DFT (LDA) run on C12H24N2S2 [#2], under an applied pressure of 1.5 GPa finished: hole conductivity effective mass (directional harmonic mean) = 6.687 mₑ
mBJ run on In2AlP3 [#8] finished: hole conductivity effective mass (directional harmonic mean) = 0.373 mₑ
WC run on RbBaRhF6 [#216] (remark: doubtful) finished: hole conductivity effective mass (directional harmonic mean) = 6.052 mₑ
DFT-HSE06 run on CuBiTe3 [#36] (remark: doubtful) finished: hole conductivity effective mass (directional harmonic mean) = 0.380 mₑ
DFT-r2SCAN run on potassium monouranate (K2UO4) [#65] finished: hole conductivity effective mass (directional harmonic mean) = 4.357 mₑ
BLYP run on Ba3As2S8 [#164], +1.5% (0001) biaxial strain, out-of-plane dimension fixed finished: hole conductivity effective mass (directional harmonic mean) = 0.872 mₑ
GLLB-SC run on Cd6S2Se3Te [#6], uniaxial [001] strain of +0.8% finished: hole conductivity effective mass (directional harmonic mean) = 0.312 mₑ
rVV10 run on C18H18Cl2N2O2 [#2], -1% (010) biaxial strain (remark: doubtful) finished: hole conductivity effective mass (directional harmonic mean) = 3.377 mₑ
MS0 run on Ga2BNP2 [#8] finished: hole conductivity effective mass (directional harmonic mean) = 0.304 mₑ
DFT-r2SCAN run on rh-diindium trioxide, uniaxial [1-100] strain of -4.5% (remark: doubtful) finished: hole conductivity effective mass (directional harmonic mean) = 1.391 mₑ
DFT-PBEsol run on ordered Al1.5Ga0.5Se3 [#8], +1.5% (001) biaxial strain finished: hole conductivity effective mass (directional harmonic mean) = 0.511 mₑ, strain energy Es = 1.881 meV per atom, mean biaxial stress (tension positive) = 0.859 GPa
DFT-PBEsol run on Rb4AuI2Cl [#74] finished: hole conductivity effective mass (directional harmonic mean) = 3.235 mₑ, energy per atom referenced to the P2/m atomic arrangement = 4.077 meV per atom
DFT-PBEsol run on Hf2ZrSiS8 [#111] (remark: doubtful) finished: hole conductivity effective mass (directional harmonic mean) = 0.864 mₑ
DFT-PBEsol run on ordered Ga0.6Al0.4P0.8As0.2 [#160] finished: hole conductivity effective mass (directional harmonic mean) = 0.236 mₑ
DFT-r2SCAN run on ordered Ca2Sn0.75Ge0.25P2 [#1] finished: hole conductivity effective mass (directional harmonic mean) = 0.781 mₑ
DFT-PBEsol run on MgLi4P2 [#136] finished: hole conductivity effective mass (directional harmonic mean) = 0.416 mₑ
DFT-r2SCAN run on zinc carbodiimide (ZnCN2) [#166] (remark: doubtful) finished: hole conductivity effective mass (directional harmonic mean) = 0.874 mₑ
MS2 run on GeSi5 [#13] finished: hole conductivity effective mass (directional harmonic mean) = 0.255 mₑ
GLLB-SC run on SnSeO [#144] finished: hole conductivity effective mass (directional harmonic mean) = 1.449 mₑ
DFT (LDA) run on Kr [Im-3m] (remark: doubtful) finished: hole conductivity effective mass (directional harmonic mean) = 1.403 mₑ
mBEEF run on C4H16Cl6N2Pt [Immm] (remark: doubtful) finished: hole conductivity effective mass (directional harmonic mean) = 5.002 mₑ
r2SCAN+D3(BJ) run on B2S2O9 [#5] finished: hole conductivity effective mass (directional harmonic mean) = 2.568 mₑ
DFT-r2SCAN run on Cd3Zn3S2Se4 [#8] finished: hole conductivity effective mass (directional harmonic mean) = 0.357 mₑ
DFT-r2SCAN run on natrochalcite-type RbH3Cu2S2O10, same cell size and shape as KH3Cu2S2O10 (remark: doubtful) finished: hole conductivity effective mass (directional harmonic mean) = 2.973 mₑ